r2SCAN run on tetragonal Co3 Fe4 Pd1 (I4/mmm), point defect Ni(Co) (next to 4 Co and 8 Fe), 1-in-12 replacement (remark: doubtful: it relaxed to a cell whose proportions differ from the given one's by over 8%) finished: density of electronic states g(E) within roughly 0.4 eV on either side of the Fermi level = 0.644 states/eV per atom, spin polarization around the Fermi energy = -59.11 %, total spin moment ms of the cell = 71.22 Bohr magnetons, max. atomic spin moment ms = 3.180 Bohr magnetons
r2SCAN run on (100)-oriented tetragonal Ca1 Ga3 Rh1 surface (I4mm), thickness t = 8.4 Å finished: density of electronic states g(E) within roughly 0.2 eV on either side of the Fermi level = 0.520 states/eV per atom